| crystal | system | functional | remark | mean ICOHP of the intact back bonds to Nb before the modification (lifted surface Nb bonded to 5 I of the added atoms) [eV] | mean ICOHP of the intact back bonds to Nb after the modification (lifted surface Nb bonded to 5 I of the added atoms) [eV] |
|---|---|---|---|---|---|
| I-covered Nb(110) at a coverage of 13.0 I atoms/nm², starting from the clean surface | 0.92 nm² cell | r2SCAN+rVV10 | a rebuilt layer, which a real surface needn't reach; from a provisional projection | -2.18 | -1.39 |